DFT results

conversion of the ring species cyclo[CH2CH2CH2CH2CHCH]* to cyclo[CH2CH2CH2CHCHCH]* with release of H* onto Ru(10-15) | optB88-vdW//rev-vdW-DF2 (remark: the same calculation in rev-vdW-DF2 missed its lab check) | activation energy from the adsorbed reactant: 0.08 eV | transition-state energy referenced to the vapor-phase reactant: -1.79 eV
reaction Rh(acac)3* → Rh(CH3C(O)CHC(CH2)O)(acac)2* + H* on Rh(111) precovered with 7.6 H per nm², 1.57 nm² cell, acac: acetylacetonate | rev-vdW-DF2 (remark: this method missed its lab check on clean surfaces' barriers) | activation energy from the adsorbed reactant: 0.58 eV | ΔETS relative to the clean surface (gas-phase reference for both): 0.41 eV
the reaction SiHN(CH3)2* → N(CH3)2* + SiH* on Mo(111) | RPBE//rev-vdW-DF2 | activation energy from the adsorbed reactant: 0.40 eV
CCCC(ads) → CCC(ads) + C(ads) on Ir(211) | rev-vdW-DF2 (remark: this method missed its lab check) | activation energy from the adsorbed reactant: 1.19 eV
Mo(NH3)Cl(ad) → Mo(NH3)(ad) + Cl(ad) on β-Mo2N(001) (Mo/N-terminated) | optB88-vdW//rev-vdW-DF2 (remark: the same calculation in rev-vdW-DF2 missed its lab check; the top lies below the separated reactants or products) | activation energy from the adsorbed reactant: 0.20 eV